compound & symmetry & functional & remark & result \\
\hline
InGa$_{2}$Sb$_{3}$ & #44 & AM05 & - & Debye temperature from elastic constants 235.8 K \\
Hf$_{2}$ZnN & #166 & DFT (PBEsol) & without LO-TO splitting & top zone-centre optical mode 545 cm⁻¹ \\
Bi$_{4}$Sb$_{2}$Se$_{3}$ & #164 & PET-MAD-S 1.6+D3(BJ) (machine-learned potential) & - & K$_{0}$ 45 GPa \\
In$_{5}$SnBiSb$_{2}$Te & #1 & BEEF-vdW & - & Debye temperature from elastic constants 160.5 K \\